DFT results

Crystal & Space group & Case & Theory & Remark & Result \\
\hline
Hf6Sn2Ge & P-62m & - & r2SCAN & - & unit-cell parameter a 7.579 Å; unit-cell parameter c 3.806 Å; ρ 12.11 g/cm³; ⟨dNN⟩ 2.829 Å; average bond length from Hf to its 11 closest atoms 3.113 Å \\
K2HOBr (010) & P2_1/m & 4.2 Å film & HISS & - & E_vac − E_CBM 1.32 eV \\
Cs3F2Cl (10-10) & P-3m1 & 11.4 Å film & r²SCAN+rVV10 & - & E_vac − E_CBM 0.93 eV \\
Cs2SnPbBr6 & P4/m & - & PBEsol & - & atomic volume 38.5 Å3/atom \\
YIn3Te4 & R-3m & neutral In vacancy (site 1 of 2), 32-atom cell, from the pure elements & r²SCAN+SOC & doubtful: it includes the strain energy of another functional's geometry & ΔEf 0.75 eV \\
BaYZn2Ge2 & - & (11-20) film, about 8 Å thick (on the ordered crystal's own axes), with Hg for the outermost Zn & r2SCAN & - & density of states N(E) averaged over approximately EF ± 0.2 eV 0.604 states/eV per atom \\
HfZr3CN2 & C2 & - & mBEEF & - & calculated energy band gap 0.00 eV \\
Hf3Ge2 & P4/mbm & - & PBEsol & - & density of states N(E) averaged over approximately EF ± 0.2 eV 0.696 states/eV per atom \\
Fe2CoNi3 (100) & Cmmm & 3.5 Å film & PBEsol+DMFT & - & maximum dynamically screened moment of a d shell in the paramagnetic state 2.751 μB; instantaneous d-shell moment (maximum over sites) 2.888 μB \\
Fe8Si & I4/mmm & (101) surface, 12.5 Å film & PBEsol & - & vacuum work function 4.33 eV \\
Rb2AuBi & Cmcm & Au-site Pt (Pt_Au), 1 in 8 & BEEF-vdW & doubtful: it includes the strain energy of another functional's geometry & ΔE_sub 0.78 eV \\
Sc6Sb2As3Te & C2/m & neutral Sc self-interstitial (Sc_i), 36-atom cell & optB88-vdW & - & density of states N(E) averaged over approximately EF ± 0.4 eV 0.442 states/eV per atom \\